Calculated properties

Crystal  System  Theory  Remark  Result
aminated monoclinic HfO2(001), with 3.8 bridging NH2 and 3.8 bridging OH per nm²  reaction N-H* + AlMe3 → N-AlMe2* + CH4 (first ligand exchange), 1.06 nm² surface cell  transition-state theory on r2SCAN+rVV10  this method missed its lab check on barriers  decadic logarithm of the rate of passage over the barrier (s⁻¹ per empty site) starting from gas at 1 Torr and 400 °C 4.1; log10 of the rate constant (s⁻¹) for reaction from the adsorbed state at 100 °C 0.0; log10 of the rate constant (s⁻¹) for reaction from the adsorbed state at 200 °C 2.7; log10 of the rate constant (s⁻¹) for reaction from the adsorbed state at 300 °C 4.5; log10 of the rate constant (s⁻¹) for reaction from the adsorbed state at 400 °C 5.8
SiO2(0001) α-quartz surface bearing 9.7 geminal silanols/nm²  reaction O-H* + InMe3 → O-InMe2* + CH4 (first ligand exchange), surface cell area 1.44 nm²  transition-state theory on RPBE//r2SCAN+rVV10  r2SCAN+rVV10 missed its lab check on barriers  decadic logarithm of the rate per available site in 1/s, from the gas phase over the barrier, at 1 Torr and 100 °C -10.6; decadic logarithm of the rate per available site in 1/s, from the gas phase over the barrier, at 1 Torr and 200 °C -8.3; decadic logarithm of the rate per available site in 1/s, from the gas phase over the barrier, at 1 Torr and 300 °C -6.8; decadic logarithm of the rate per available site in 1/s, from the gas phase over the barrier, at 1 Torr and 400 °C -5.8
H-covered Ge(001)-2×1  reaction SnCl2(g) + H* → SnHCl2* (insertion in a surface bond) at a surface Ge atom, 2.56 nm² cell  transition-state theory on rev-vdW-DF2//r2SCAN+rVV10  not checked against measurements; a lower path may exist  decadic logarithm of the rate per available site in 1/s, from the gas phase over the barrier, at 1 Torr and 300 °C -5.3; decadic logarithm of the rate per available site in 1/s, from the gas phase over the barrier, at 1 Torr and 400 °C -4.3; decadic logarithm of the rate per available site in 1/s, from the gas phase over the barrier, at 1 Torr and 500 °C -3.5; log10 of the rate constant in s⁻¹ from the adsorbed state at 300 °C 1.1; log10 of the rate constant in s⁻¹ from the adsorbed state at 400 °C 2.8; log10 of the rate constant in s⁻¹ from the adsorbed state at 500 °C 4.2
OH- and H-capped Si0.5Ge0.5(100) (each dimer's Si bearing OH, its Ge bearing H, on alternate sides of the row)  etch step (*GeH)(*Si)2Si(OH) + HCl(g) → (*GeH)(*Si)SiCl(OH) + *SiH (HCl breaking the Si-Si back bond), r(Si–O) 1.66 Å, r(Si–Si) 2.35 and 2.37 Å, r(Si–Ge) 2.47 Å in the initial state, 1.22 nm² cell  transition-state theory on HSE06-D3(BJ)//r2SCAN+rVV10  r2SCAN+rVV10 missed its lab check on barriers; a lower path may exist; one random arrangement of the alloy  log10 of the rate in s⁻¹ at which a free site reacts over the barrier with the gas at 1 Torr, 25 °C -15.6; log10 of the rate in s⁻¹ at which a free site reacts over the barrier with the gas at 1 Torr, 250 °C -7.7; log10 of the rate in s⁻¹ at which a free site reacts over the barrier with the gas at 1 Torr, 600 °C -3.4; log10 of the rate constant (s⁻¹) from the adsorbed state at 25 °C -13.6; log10 of the rate constant (s⁻¹) from the adsorbed state at 250 °C -2.4; log10 of the rate constant (s⁻¹) from the adsorbed state at 600 °C 3.6
hydroxylated wurtzite ZnO(0001) with 5.6 bridging OH/nm²  reaction O-SnMe(NMe2)2* + H2O → O-SnMe(NMe2)(OH)* + HNMe2 (co-reactant's ligand exchange; following O-H* + SnMe(NMe2)3 → O-SnMe(NMe2)2* + HNMe2; the grafted Sn is bonded to one O and one OH of the surface), surface cell area 1.08 nm²  transition-state theory on HSE06-D3(BJ)//r2SCAN+rVV10  r2SCAN+rVV10 missed its lab check on barriers; a barrierless path may exist; a higher saddle may lie on the way; the polar slab has an unscreened field; the reference surface relaxed to a lower form; the surface rearranged as it relaxed  decadic logarithm of the rate per available site in 1/s, from the gas phase over the barrier, at 1 Torr and 400 °C 5.0; log10 k_int (k_int in s⁻¹, from an intermediate) at 100 °C -2.6; log10 k_int (k_int in s⁻¹, from an intermediate) at 200 °C 0.9; log10 k_int (k_int in s⁻¹, from an intermediate) at 300 °C 3.1; log10 k_int (k_int in s⁻¹, from an intermediate) at 400 °C 4.7
clean GaN(10-10) surface  reaction N2H4(g) → NH2* + NH2* (dissociative adsorption; NH2 goes to the Ga atom and NH2 to the N atom) at two bonded surface atoms (bare Ga and bare N), surface cell area 1.32 nm²  transition-state theory on rev-vdW-DF2//r2SCAN+rVV10  r2SCAN+rVV10 missed its lab check on barriers; its electronic state is in doubt  decadic logarithm of the rate per available site in 1/s, from the gas phase over the barrier, at 1 Torr and 700 °C -1.4; decadic logarithm of the rate per available site in 1/s, from the gas phase over the barrier, at 1 Torr and 900 °C -0.5; decadic logarithm of the rate per available site in 1/s, from the gas phase over the barrier, at 1 Torr and 1100 °C 0.3; log10 of the rate constant in s⁻¹ from the adsorbed state at 700 °C 0.9; log10 of the rate constant in s⁻¹ from the adsorbed state at 900 °C 3.5; log10 of the rate constant in s⁻¹ from the adsorbed state at 1100 °C 5.4
F-covered Si(111)  reaction H(g) + F* → HF(g) (abstraction by a radical) at a surface Si atom, 1.15 nm² cell  transition-state theory on HSE06-D3(BJ)//r2SCAN+rVV10 with a CCSD(T) cluster correction  r2SCAN+rVV10 missed its lab check on barriers  decadic logarithm of the rate per available site in 1/s, from the gas phase over the barrier, at 1 Torr and 400 °C -2.2; decadic logarithm of the rate per available site in 1/s, from the gas phase over the barrier, at 1 Torr and 600 °C 0.0; decadic logarithm of the rate per available site in 1/s, from the gas phase over the barrier, at 1 Torr and 800 °C 1.3; decadic logarithm of the rate per available site in 1/s, from the gas phase over the barrier, at 1 Torr and 1000 °C 2.3
amorphous Al2O3 surface with an F coverage of 7.2 nm⁻²  ligand transfer F* + Ga(CH3)3 → CH3* + GaF(CH3)2, which hands CH3 to a top Al atom (originally bonded to 2 O and 2 F), surface unit cell of 1.11 nm²  transition-state theory on ωB97M-V//r2SCAN+rVV10  r2SCAN+rVV10 missed its lab check on barriers; a higher saddle may lie on the way; one patch of a glass that a learned potential made; the products lie above the transition state; the saddle may be that of another motion; the surface is metastable, as it has a lower form  log10 of the rate in s⁻¹ at which a free site reacts over the barrier with the gas at 1 Torr, 250 °C 3.8; log10 of the rate in s⁻¹ at which a free site reacts over the barrier with the gas at 1 Torr, 350 °C 3.1